r²SCAN run on RuZn16Sn15As24N8 (P1) finished: volume = 21.4 Å³ per atom
r²SCAN run on Ca₄Al₂N (#65) finished: volume = 23.9 Å³ per atom
PBE0 run on Ba₃SrLa₈F₃₂ (#1) finished: volume = 14.6 Å³ per atom
r2SCAN+rVV10 run on Nd3S2Br5 (Pnma) finished: volume = 27.7 Å³ per atom
r2SCAN+rVV10 run on MgZn₂S₃ (#36) finished: volume = 20.4 Å³ per atom
HSE06 run on AgAsS (#62) finished: volume = 23.7 Å³ per atom
r2SCAN+rVV10 run on SrSb₂ (#12) finished: volume = 33.8 Å³ per atom
r²SCAN run on MgNb₅B₂ (#140) finished: volume = 15.1 Å³ per atom
r2SCAN+rVV10 run on ZnInGeSb3 (Cm) finished: volume = 30.2 Å³ per atom
r2SCAN+rVV10 run on BaAu₂Zn₂ (#139) finished: volume = 22.4 Å³ per atom
r²SCAN run on W4B3 (C2/m) finished: volume = 11.5 Å³ per atom
r²SCAN run on Y₆Se₅S (#12) finished: volume = 23.6 Å³ per atom